Relaxed structures from a DFT study of B on Ga's site at the Ga core of the perfect 60° dislocation in GaAs (F-43m)

They can include metastable forms and reference structures, such as a clean host or a free molecule. Learned potentials proposed many of the starting structures, and made any amorphous part.

The defect in the dipole's cell (As288BGa287, charge -2), relaxed in r2SCAN:
576
Lattice="18.9511 -19.7375 -0.8986 22.6495 19.7375 0.508 0 0 16.0337" pbc="T T T"
As 24.894 -0.411 -0.179
Ga 27.166 0.48 -0.154
As 23.023 -3.697 0.017
Ga 18.334 -2.88 0.001
Ga 25.333 -2.853 0.033
Ga 23.182 -6.16 0.144
As 16.098 -3.757 0.087
As 20.648 -16.856 0.202
Ga 23.025 -16.023 0.202
As 23.19 -13.554 0.234
As 25.608 -10.265 0.232
Ga 20.924 -9.448 0.222
As 20.874 -6.987 0.164
As 27.962 -6.902 0.212
Ga 16.261 -6.2 0.223
As 30.343 -3.409 0.212
Ga 16.12 -16.039 0.26
As 16.272 -13.586 0.322
Ga 25.553 -12.756 0.251
Ga 18.573 -12.742 0.264
As 18.62 -10.285 0.265
Ga 27.955 -9.419 0.273
Ga 30.307 -5.955 0.277
Ga 14.056 -9.498 0.386
As 14.006 -7.072 0.389
Ga 11.644 -3.023 0.414
As 11.138 -0.647 0.385
As 11.775 -10.317 0.513
Ga 32.884 -2.639 0.537
Ga 9.473 -6.377 0.62
As 40.451 -0.436 0.637
As 7.162 -7.06 0.725
As 9.471 -3.992 0.742
Ga 35.918 0.44 0.683
As 36.471 2.86 0.828
Ga 5.171 -2.858 0.873
As 33.499 -0.181 0.884
Ga 1.21 0.444 1.032
Ga 32.077 3.87 1.033
Ga 34.422 7.007 0.966
As 5.71 -0.439 1.068
Ga 8.135 0.331 1.066
As 8.822 2.747 1.138
As 32.125 6.279 1.087
Ga 29.814 10.266 1.167
As 29.923 2.876 1.309
Ga 11.357 3.459 1.269
As 11.314 6.012 1.253
Ga 13.651 6.937 1.332
Ga 27.559 7.083 1.261
As 13.656 9.459 1.279
As 27.515 9.503 1.265
Ga 16.003 10.285 1.347
As 16.067 12.77 1.347
Ga 25.331 13.592 1.341
As 18.405 6.159 1.416
As 25.316 6.173 1.37
Ga 20.715 6.983 1.415
As 20.669 9.446 1.38
Ga 22.976 10.281 1.357
As 23.028 12.74 1.379
Ga 18.429 13.564 1.39
As 18.633 16.024 1.44
As 25.503 16.045 1.416
As 16.253 2.84 1.471
As 23.221 2.86 1.527
Ga 18.559 3.691 1.504
Ga 25.476 3.717 1.46
Ga 21.004 16.866 1.454
As 14.446 -0.541 1.55
Ga 16.676 0.389 1.675
Ga 23.624 0.416 1.75
As 21.362 -0.439 1.755
As 28.525 -0.287 1.872
As 19.516 -3.718 2.027
Ga 21.794 -2.88 1.991
As 26.607 -3.642 2.073
Ga 14.931 -2.93 2.073
Ga 28.941 -2.71 2.137
As 17.207 -16.882 2.249
Ga 19.535 -16.023 2.216
Ga 22.036 -12.731 2.239
As 22.091 -10.266 2.228
Ga 24.42 -9.444 2.226
As 17.412 -7.024 2.227
As 24.388 -6.971 2.163
Ga 19.691 -6.174 2.159
Ga 26.715 -6.114 2.191
As 19.708 -13.564 2.259
Ga 15.148 -12.768 2.341
As 29.119 -10.304 2.297
Ga 17.467 -9.474 2.274
As 31.476 -6.864 2.313
As 15.183 -10.323 2.372
Ga 12.867 -6.272 2.41
Ga 33.858 -6.105 2.442
As 12.75 -3.857 2.397
Ga 10.633 -9.533 2.537
As 34.038 -3.631 2.487
As 10.612 -7.132 2.596
Ga 36.472 -2.852 2.551
As 37.038 -0.432 2.644
B 32.748 0.726 2.648
Ga 39.388 0.416 2.653
Ga 6.075 -6.214 2.753
Ga 8.461 -3.098 2.789
Ga 30.638 0.724 2.782
As 6.159 -3.78 2.852
As 33.144 2.815 2.919
Ga 35.4 3.705 2.852
As 35.508 6.147 2.939
As 2.274 -0.41 3.039
As 9.049 -0.729 3.093
Ga 4.65 0.437 3.072
As 5.205 2.866 3.104
Ga 7.652 3.625 3.137
Ga 30.98 7.091 3.091
As 30.964 9.499 3.147
Ga 28.796 3.915 3.202
As 7.76 6.119 3.162
As 28.693 6.324 3.243
Ga 10.139 6.904 3.236
As 12.669 2.711 3.313
Ga 12.487 10.345 3.262
Ga 26.393 10.307 3.288
As 26.424 12.745 3.33
Ga 13.147 0.238 3.433
Ga 14.99 3.644 3.431
As 14.878 6.132 3.361
As 21.884 6.159 3.425
Ga 17.208 6.976 3.406
Ga 24.169 7 3.373
As 17.178 9.455 3.365
As 24.112 9.453 3.354
Ga 19.511 10.269 3.384
As 19.574 12.734 3.395
Ga 21.903 13.567 3.393
Ga 24.433 16.893 3.436
As 19.768 2.861 3.534
As 26.63 2.881 3.451
Ga 22.049 3.699 3.512
As 22.1 16.026 3.454
As 17.901 -0.443 3.727
Ga 20.165 0.412 3.723
Ga 27.083 0.426 3.726
As 24.821 -0.426 3.781
As 23.01 -3.707 4.025
Ga 18.334 -2.88 4.01
Ga 25.316 -2.858 4.028
As 16.098 -3.757 4.095
As 20.646 -16.858 4.214
Ga 23.023 -16.024 4.213
As 23.189 -13.555 4.243
As 25.608 -10.266 4.24
Ga 20.92 -9.452 4.229
As 20.868 -6.993 4.172
As 27.962 -6.899 4.217
Ga 16.262 -6.2 4.231
Ga 23.175 -6.167 4.15
As 30.349 -3.395 4.187
Ga 16.109 -16.042 4.263
As 16.268 -13.589 4.329
Ga 25.553 -12.756 4.26
Ga 18.569 -12.744 4.269
As 18.616 -10.288 4.273
Ga 27.954 -9.416 4.28
Ga 30.304 -5.938 4.284
Ga 14.058 -9.496 4.39
As 14.008 -7.07 4.395
Ga 11.645 -3.022 4.422
Ga 32.903 -2.611 4.423
As 11.139 -0.646 4.393
As 33.506 -0.17 4.419
As 11.777 -10.31 4.514
Ga 9.473 -6.377 4.627
Ga 35.909 0.43 4.617
As 7.162 -7.059 4.733
As 40.438 -0.434 4.664
As 9.471 -3.992 4.751
As 36.462 2.852 4.831
Ga 5.171 -2.858 4.883
Ga 32.113 3.863 4.963
As 32.131 6.28 5.038
Ga 34.423 7.016 4.957
As 5.711 -0.44 5.079
Ga 8.136 0.331 5.076
Ga 1.202 0.441 5.054
As 8.823 2.747 5.147
Ga 29.814 10.267 5.173
Ga 30.262 0.817 5.271
As 29.828 3.201 5.251
Ga 11.359 3.46 5.278
As 11.316 6.012 5.262
Ga 13.653 6.938 5.34
Ga 27.558 7.079 5.269
As 13.657 9.46 5.287
As 27.516 9.5 5.279
Ga 25.467 3.724 5.424
As 18.406 6.158 5.425
As 25.313 6.178 5.376
Ga 20.716 6.983 5.423
As 20.67 9.446 5.39
Ga 16.003 10.29 5.36
Ga 22.977 10.28 5.366
As 23.029 12.738 5.389
As 16.064 12.778 5.356
Ga 18.427 13.568 5.401
Ga 25.332 13.591 5.351
As 25.504 16.044 5.426
As 16.254 2.84 5.48
As 23.218 2.861 5.533
Ga 18.56 3.69 5.513
As 18.626 16.028 5.459
Ga 20.998 16.867 5.469
As 14.447 -0.542 5.559
Ga 16.677 0.389 5.684
As 21.369 -0.435 5.77
As 28.235 -0.327 5.826
Ga 23.635 0.419 5.753
As 19.517 -3.715 6.037
Ga 21.794 -2.878 5.999
As 26.605 -3.645 6.072
Ga 14.932 -2.93 6.081
Ga 28.941 -2.7 6.106
Ga 19.526 -16.026 6.224
Ga 22.032 -12.733 6.246
As 22.088 -10.268 6.236
Ga 24.418 -9.446 6.233
As 17.416 -7.017 6.235
As 24.385 -6.973 6.17
Ga 19.694 -6.171 6.168
Ga 26.711 -6.117 6.194
As 17.192 -16.886 6.255
As 19.703 -13.566 6.266
Ga 15.162 -12.745 6.347
As 29.119 -10.302 6.303
Ga 17.473 -9.465 6.282
As 31.476 -6.86 6.313
As 15.191 -10.306 6.379
Ga 12.867 -6.273 6.417
Ga 33.846 -6.059 6.435
As 12.75 -3.858 6.405
Ga 10.634 -9.537 6.541
As 33.998 -3.564 6.464
Ga 32.347 0.695 6.541
As 10.612 -7.135 6.603
Ga 36.44 -2.843 6.56
As 36.943 -0.418 6.646
Ga 39.328 0.418 6.663
Ga 6.076 -6.214 6.762
Ga 8.462 -3.098 6.798
Ga 35.415 3.756 6.844
As 6.16 -3.78 6.861
As 35.525 6.187 6.939
As 33.139 3.012 6.954
As 9.051 -0.729 7.102
As 2.275 -0.414 7.052
Ga 4.651 0.436 7.084
As 5.205 2.865 7.114
Ga 7.653 3.625 7.146
Ga 30.996 7.069 7.074
As 30.968 9.483 7.144
As 7.76 6.119 7.17
Ga 10.139 6.906 7.244
As 12.67 2.711 7.322
Ga 28.739 3.942 7.255
As 28.694 6.345 7.277
Ga 12.489 10.347 7.268
Ga 26.393 10.309 7.299
As 26.424 12.745 7.34
Ga 13.149 0.238 7.442
Ga 14.992 3.644 7.441
As 14.88 6.132 7.369
As 21.884 6.16 7.435
Ga 17.209 6.977 7.416
Ga 24.168 6.999 7.383
As 17.179 9.456 7.374
As 24.114 9.453 7.365
Ga 19.512 10.27 7.394
As 19.572 12.735 7.405
Ga 21.903 13.566 7.404
Ga 24.433 16.89 7.447
As 19.769 2.863 7.545
As 26.584 2.924 7.467
Ga 22.05 3.702 7.52
As 22.099 16.024 7.464
As 17.901 -0.442 7.737
Ga 20.165 0.413 7.734
Ga 27.048 0.508 7.75
As 24.819 -0.418 7.816
As 23.017 -3.702 8.033
Ga 18.336 -2.878 8.019
Ga 25.324 -2.854 8.031
As 16.099 -3.754 8.104
As 20.64 -16.858 8.22
Ga 23.02 -16.024 8.22
As 25.606 -10.268 8.247
Ga 20.921 -9.451 8.238
As 20.871 -6.99 8.18
As 27.957 -6.907 8.222
Ga 16.264 -6.196 8.24
Ga 23.179 -6.164 8.158
As 30.331 -3.411 8.19
Ga 16.1 -16.046 8.269
As 16.265 -13.588 8.336
As 23.186 -13.556 8.25
Ga 25.551 -12.758 8.268
Ga 18.568 -12.745 8.277
As 18.618 -10.287 8.281
Ga 27.952 -9.422 8.288
Ga 30.298 -5.956 8.285
Ga 14.062 -9.489 8.399
As 14.009 -7.064 8.404
Ga 11.646 -3.023 8.43
As 11.141 -0.647 8.402
As 11.781 -10.301 8.523
Ga 32.87 -2.688 8.483
Ga 9.475 -6.378 8.635
As 33.415 -0.26 8.587
As 7.166 -7.064 8.738
As 40.413 -0.431 8.662
Ga 35.843 0.439 8.651
As 9.473 -3.993 8.758
As 36.439 2.859 8.831
Ga 5.172 -2.862 8.893
Ga 32.136 3.942 8.985
Ga 34.435 7.026 8.965
As 5.713 -0.443 9.089
Ga 8.138 0.33 9.085
Ga 1.186 0.443 9.055
As 32.127 6.337 9.069
As 8.823 2.746 9.155
As 29.886 3.141 9.221
Ga 29.82 10.26 9.174
Ga 11.359 3.46 9.286
As 11.316 6.013 9.27
Ga 13.653 6.94 9.348
Ga 27.555 7.096 9.295
As 13.656 9.463 9.293
As 27.517 9.512 9.297
As 18.407 6.161 9.436
As 25.312 6.189 9.393
Ga 20.718 6.983 9.435
As 20.671 9.446 9.401
Ga 15.998 10.304 9.361
Ga 22.979 10.278 9.378
As 23.029 12.737 9.399
As 16.054 12.797 9.352
Ga 18.421 13.573 9.407
Ga 25.333 13.587 9.364
As 25.505 16.04 9.437
As 16.257 2.841 9.49
Ga 18.563 3.692 9.525
Ga 25.447 3.739 9.462
As 18.615 16.035 9.459
Ga 20.988 16.869 9.474
As 14.45 -0.539 9.569
As 23.208 2.863 9.551
Ga 16.681 0.39 9.695
As 21.361 -0.437 9.786
As 28.263 -0.352 9.811
Ga 23.62 0.421 9.774
As 19.52 -3.714 10.046
Ga 21.798 -2.878 10.009
As 26.607 -3.646 10.083
Ga 14.933 -2.928 10.091
Ga 28.957 -2.753 10.135
Ga 30.257 0.913 10.053
Ga 19.523 -16.024 10.23
As 22.09 -10.266 10.244
Ga 24.421 -9.445 10.241
As 17.418 -7.014 10.244
As 24.388 -6.97 10.179
Ga 19.696 -6.169 10.177
Ga 26.717 -6.122 10.203
As 17.187 -16.884 10.262
As 19.703 -13.564 10.274
Ga 22.033 -12.732 10.255
As 29.118 -10.305 10.312
Ga 17.477 -9.462 10.291
As 31.474 -6.867 10.321
Ga 15.171 -12.738 10.357
As 15.195 -10.301 10.389
Ga 12.869 -6.27 10.427
As 12.751 -3.856 10.414
Ga 33.851 -6.089 10.461
As 34.007 -3.606 10.499
Ga 10.638 -9.533 10.553
As 10.614 -7.131 10.613
Ga 36.442 -2.848 10.57
As 36.933 -0.416 10.657
Ga 39.323 0.42 10.671
Ga 32.56 0.716 10.741
Ga 6.08 -6.223 10.771
Ga 8.464 -3.101 10.806
As 6.163 -3.787 10.869
Ga 35.451 3.776 10.863
As 33.163 3.073 10.974
As 35.532 6.202 10.953
As 9.052 -0.731 11.11
As 2.267 -0.411 11.053
Ga 4.647 0.437 11.087
As 5.203 2.866 11.12
Ga 30.996 7.098 11.105
Ga 7.652 3.625 11.153
As 7.759 6.118 11.178
As 30.965 9.503 11.162
As 12.669 2.711 11.329
Ga 28.773 3.907 11.257
As 28.712 6.317 11.277
Ga 10.138 6.903 11.252
Ga 12.487 10.342 11.276
Ga 26.398 10.304 11.322
Ga 13.147 0.238 11.45
Ga 14.991 3.645 11.448
As 14.878 6.134 11.377
As 21.887 6.16 11.449
Ga 17.205 6.985 11.422
Ga 24.17 7.001 11.403
As 17.173 9.467 11.379
As 24.116 9.453 11.378
Ga 19.508 10.273 11.401
As 19.568 12.738 11.41
As 26.427 12.741 11.354
Ga 21.899 13.568 11.41
As 26.604 2.915 11.475
Ga 22.053 3.701 11.544
As 22.094 16.027 11.468
Ga 24.429 16.893 11.452
As 19.773 2.862 11.559
As 17.905 -0.44 11.75
As 24.834 -0.425 11.823
Ga 20.17 0.414 11.754
Ga 27.063 0.499 11.78
As 23.021 -3.701 12.044
Ga 18.337 -2.877 12.028
As 16.101 -3.753 12.113
Ga 25.332 -2.861 12.051
As 20.641 -16.857 12.226
Ga 23.02 -16.023 12.226
Ga 20.924 -9.449 12.247
As 20.873 -6.988 12.189
As 27.96 -6.907 12.234
Ga 16.265 -6.195 12.249
Ga 23.181 -6.163 12.168
As 30.341 -3.42 12.217
Ga 16.111 -16.042 12.284
As 16.27 -13.585 12.347
As 23.187 -13.555 12.259
Ga 25.551 -12.758 12.276
Ga 18.571 -12.742 12.287
As 18.62 -10.285 12.29
As 25.606 -10.267 12.257
Ga 27.953 -9.423 12.297
Ga 30.304 -5.968 12.298
Ga 14.063 -9.488 12.409
As 14.01 -7.063 12.414
Ga 11.645 -3.024 12.44
As 11.14 -0.648 12.41
As 11.782 -10.3 12.535
Ga 32.886 -2.712 12.512
Ga 9.474 -6.381 12.646
As 40.416 -0.43 12.666
Ga 35.9 0.441 12.695
As 7.164 -7.068 12.754
As 9.472 -3.995 12.769
As 33.488 -0.293 12.754
Ga 5.173 -2.86 12.896
As 36.452 2.866 12.853
Ga 32.134 3.947 13.021
Ga 34.436 7.028 12.983
As 5.713 -0.441 13.091
Ga 8.137 0.33 13.09
Ga 1.189 0.444 13.06
As 32.126 6.341 13.089
As 8.823 2.746 13.163
Ga 29.819 10.256 13.199
As 29.896 3.121 13.255
Ga 11.358 3.46 13.294
As 11.315 6.013 13.278
Ga 27.578 7.048 13.316
As 13.656 9.462 13.303
As 27.526 9.477 13.307
As 18.403 6.16 13.44
As 25.321 6.177 13.405
Ga 13.652 6.939 13.357
Ga 20.713 6.985 13.442
As 20.668 9.447 13.405
Ga 15.998 10.3 13.378
Ga 22.975 10.281 13.385
As 23.028 12.739 13.404
As 16.055 12.793 13.38
Ga 18.422 13.571 13.416
Ga 25.33 13.595 13.367
As 25.504 16.046 13.439
As 16.252 2.84 13.497
Ga 18.557 3.692 13.532
Ga 25.483 3.727 13.496
As 18.617 16.033 13.469
Ga 20.991 16.869 13.482
As 14.444 -0.542 13.576
As 23.234 2.86 13.564
Ga 16.673 0.389 13.702
As 21.39 -0.43 13.799
As 28.29 -0.35 13.841
Ga 23.663 0.421 13.806
Ga 21.801 -2.874 14.02
As 19.523 -3.711 14.053
As 26.614 -3.643 14.101
Ga 14.931 -2.931 14.099
Ga 30.289 0.903 14.143
Ga 19.531 -16.023 14.24
As 24.39 -6.968 14.189
Ga 19.697 -6.167 14.186
Ga 26.72 -6.119 14.216
Ga 28.969 -2.752 14.165
As 17.199 -16.883 14.273
As 19.706 -13.563 14.284
Ga 22.035 -12.731 14.264
As 22.091 -10.264 14.254
As 29.119 -10.303 14.322
Ga 17.478 -9.461 14.3
Ga 24.422 -9.443 14.251
As 17.419 -7.013 14.253
As 31.477 -6.865 14.337
Ga 15.173 -12.735 14.368
As 15.196 -10.299 14.398
Ga 12.867 -6.274 14.437
As 12.749 -3.859 14.423
Ga 33.85 -6.075 14.489
Ga 10.635 -9.539 14.566
As 10.612 -7.137 14.623
As 34.005 -3.578 14.551
Ga 36.452 -2.849 14.583
As 36.969 -0.425 14.689
Ga 39.349 0.419 14.687
Ga 6.075 -6.215 14.779
Ga 8.461 -3.098 14.814
As 6.16 -3.78 14.877
Ga 32.584 0.743 14.861
Ga 35.458 3.78 14.887
As 33.168 3.098 15.003
As 35.535 6.204 14.967
As 9.049 -0.729 15.118
As 2.277 -0.411 15.055
Ga 4.653 0.437 15.092
As 5.205 2.866 15.126
Ga 31 7.07 15.141
Ga 7.653 3.625 15.161
As 7.76 6.119 15.187
As 30.968 9.482 15.182
As 12.668 2.711 15.338
As 28.727 6.266 15.306
Ga 10.139 6.904 15.261
Ga 12.49 10.342 15.287
Ga 26.392 10.31 15.312
Ga 28.841 3.839 15.379
As 14.877 6.132 15.386
Ga 17.207 6.976 15.429
Ga 24.168 6.998 15.408
As 17.178 9.454 15.386
As 24.113 9.452 15.381
Ga 19.51 10.27 15.408
As 19.572 12.735 15.416
As 26.423 12.746 15.353
Ga 21.902 13.567 15.416
Ga 13.146 0.238 15.458
As 26.638 2.892 15.504
Ga 14.988 3.644 15.457
Ga 22.051 3.7 15.545
As 21.883 6.159 15.451
As 22.101 16.026 15.473
Ga 24.434 16.894 15.459
As 19.769 2.863 15.56
Ga 20.16 0.412 15.75
As 17.898 -0.444 15.751
